Calculations on F11Sn2Sr in Cmmm with DFT-HSE06 yield a magnitude of the largest F magnetic moment within atomic spheres of 0.87 μB.

With DFT-r2SCAN, we obtain for BiTaTi4 in P-1 a mean Bader atomic volume of titanium of 14.6 Å³, a mean Bader atomic volume of tantalum of 24.3 Å³ and a mean Bader atomic volume of bismuth of 30.8 Å³.

Calculations on LiGaSiF6 in P312 with DFT-r2SCAN yield a 2p-projected electron count per F site in the occupied bands of 5.6 and a centroid of the occupied F 2p PDOS (E_VBM = 0) of -4.00 eV.

With r²SCAN+rVV10, we obtain for C12H14N2S6 in P-1 an electron DOS effective mass of 7.2 m₀, an effective density of states in the conduction band at 300 K of 4.8e+20 per cm³, a splitting between the lowest and second-lowest conduction bands of 1.55 eV, a mh* of 3.8 m₀, a m*_DOS,h of 5.1 m₀ and a hole effective density of states (Nv) at 300 K of 2.9e+20 per cm³.

Calculations on C10H7NS in P-1 with r²SCAN+rVV10 yield an electron band mass of 4.40 m₀.

Calculations on Fr2I6U in Fm-3m with r²SCAN+U yield an E above hull of 0.0 meV atom⁻¹ and a crystal density of 5.37 g/cm^3.

With DFT-r2SCAN, we obtain for MoSi2Ta2 in P4/mbm a size of the Mo NMR quadrupolar coupling CQ of 2.11 MHz, a highest pure quadrupole resonance frequency of molybdenum of 0.633 MHz, a zz component of the Si electric-field-gradient tensor in its principal axis system of 1.86 ×10²¹ V/m² and a ηQ(Si) of 0.32.

With DFT-r2SCAN, we obtain for In2Pd in Fm-3m an interband ε2 at 3 eV of 7.6 and an interband ε2 at 5 eV of 4.1.